At the DFT-r2SCAN level, Al2PSb (Pmc2_1) ((001) biaxial strain, ε = +1%) shows an atomic volume of 25 Å³/atom.

At the r2SCANh+SOC level, YTiNO2 (I212121) shows a calculated E_g of 2.4 eV.

At the MS0 level, Rb2LiOCl (P4/mmm) shows a m_e* of 0.44 m_0.

According to DFT-PBEsol, YVN2 (P6_3/mmc) has an enthalpy of formation of -1.4 eV atom⁻¹.

At the PET-OMAD-S (machine-learned potential) level, gamma-Ge3N4 shows an atomic volume of 10 Å³/atom.

According to HISS, Ca3Cd2Cu2As4 (P-3m1) ((11-20) biaxial strain, ε = -2.25%) has a calculated minimum direct band gap of 1.382 eV, an elastic strain energy of 9.099 meV atom⁻¹ and an average in-plane stress (σ_xx + σ_yy)/2 (tensile > 0) of -3.086 GPa.

According to DFT-r2SCAN, Y2In3Al3 (Pmmm) has a DOS within ~0.2 eV of E_F of 0.409 states/eV per atom.

According to vdW-DF-cx, KRbLi2Cd2O4 (Cm) (remark: doubtful: it includes the strain energy of another functional's geometry) has a mixing energy relative to RbLiCdO2 and KLiCdO2 in the P3m1 structure of 3.792 meV atom⁻¹.

According to DFT-r2SCAN, BeMgCd2Te4 (P-42m) ((001) biaxial strain, ε = -0.8%) has a calculated E_g of 2.0 eV.

According to DFT-r2SCAN, tetragonal GeS2 (I-42d) has a calculated minimum direct band gap of 3.168 eV.

According to GFN1-xTB (tight binding), anti-CdI2-type Ti2O has an atomic volume of 13 Å³/atom.

According to DFT-HSE06, In3Ga2As5 (R3m) has a calculated E_g of 0.4 eV.

According to DFT-PBEsol, ZnHgSn2P3Sb (P1) has an atomic volume of 26 Å³/atom.

At the DFT-PBEsol level, Si3CSn2 (Imm2) ((100) biaxial strain, ε = +0.75%) shows a DOS within ~0.2 eV of E_F of 0.201 states/eV per atom, an elastic strain energy of 0.545 meV atom⁻¹ and an average in-plane stress (σ_xx + σ_yy)/2 (tensile > 0) of 0.679 GPa.

According to DFT-r2SCAN, TiCu2Al (P4/mmm) has an a of 4.013 Å, a cell length c of 3.392 Å, a ρ_calc of 6.137 g/cc and a mean nearest-neighbour distance of 2.627 Å.

At the DFT-PBEsol level, MgTiSe3 (R-3) (remark: doubtful: the gap is so narrow that the bands may be inverted) shows a reciprocal of the direction-averaged inverse hole effective mass of 0.272 m_0.

At the EAM (force field) level, β-TiCu3 ([010] axis strained uniaxially by -1%) shows an elastic strain energy of 0.047 meV atom⁻¹ and a σ (uniaxial, tension positive) of -0.128 GPa.

At the PET-MAD-S 1.6 (machine-learned potential) level, ScRhGa (P-6m2) shows an elastic stiffness constant C44 of 35.94 GPa, a polycrystalline Poisson's ratio ν (Hill average) of 0.350, a longitudinal acoustic velocity (polycrystalline average) of 4.922 km s⁻¹, a shear sound speed (polycrystalline) of 2.362 km s⁻¹ and a Debye temperature Θ_D from the average sound velocity of 309.6 K.

According to DFT-PBEsol, BaAgIn2 (R3m) has a min. optical phonon freq. at Γ (imag. as negative) of 57.63 cm⁻¹, a phonon-limited in-plane resistivity ρ_ab at room temperature of 24.70 μΩ-cm, a c-axis resistivity due to electron-phonon scattering at room temperature of 70.58 μΩ-cm, an electron-phonon coupling constant λ of 0.507 and an electronic MFP λ_e (T = 300 K) of 7.404 nm.

According to DFT-HSE06, Sc2RuGa (P4/mmm) (at 1.5 GPa) has a DOS within ~0.2 eV of E_F of 0.286 states/eV per atom and an avg. Fermi velocity v_F of 6.650 10⁵ m/s.

According to OFR2, Ta3Ru (Pm-3n) has an atomic volume of 17 Å³/atom.

At the DFT-r2SCAN level, Cs2GeCl5I (I4mm) shows a m_e* of 0.55 m_0.

According to HSEsol+SOC, BaCaAs2 (P-6m2) (+1% uniaxial strain along [1-100]) has a calculated minimum direct band gap of 1.080 eV, an elastic strain energy of 0.606 meV atom⁻¹ and a σ (uniaxial, tension positive) of 0.635 GPa.

According to DFT-r2SCAN, BaAg2Sn2 (I4/mmm) ((100) biaxial strain, ε = -0.75%) has a DOS within ~0.2 eV of E_F of 0.357 states/eV per atom, an elastic strain energy of 1.098 meV atom⁻¹ and an average in-plane stress (σ_xx + σ_yy)/2 (tensile > 0) of -0.876 GPa.